Compound, Space group, Method, Result
CuSnSbTe₃, No. 11, r2SCAN+rVV10, Cu–Cu nearest-neighbor distance 2.48 angstrom; minimum Cu–Te interatomic distance 2.58 angstrom; minimum Sb–Te interatomic distance 2.95 angstrom; minimum Sn–Te interatomic distance 3.02 angstrom
Ba₆MgSi₂, No. 71, r2SCAN meta-GGA, net spin moment 0.00 μB/atom